Simulation summary

Pd₂InSn (#123)
functional: r2SCAN
resistivity times mean free path, ρλ (along c): 12.92 10⁻¹⁶ Ω m²

Sr₂Rh₂GeSi (#99)
functional: r2SCAN
resistivity times mean free path, ρλ (along c): 18.25 10⁻¹⁶ Ω m²

La3AuZn2 (P4/mmm)
functional: r2SCAN
resistivity times mean free path, ρλ (along c): 22.42 10⁻¹⁶ Ω m²

ZrPdGa (#187), on the lattice of NbPdGa
functional: PBEsol
resistivity times mean free path, ρλ (along c): 5.415 10⁻¹⁶ Ω m²

NbMoSi₄ (#123)
functional: r2SCAN
resistivity times mean free path, ρλ (along c): 55.81 10⁻¹⁶ Ω m²

Mg₂LaZn₃ (#191)
functional: r2SCAN
resistivity times mean free path, ρλ (along c): 13.01 10⁻¹⁶ Ω m²

BaMg₂AgAu (#107)
functional: r2SCAN
resistivity times mean free path, ρλ (along c): 22.18 10⁻¹⁶ Ω m²

KSr₃Zn₂ (#99)
functional: r2SCAN
resistivity times mean free path, ρλ (along c): 25.96 10⁻¹⁶ Ω m²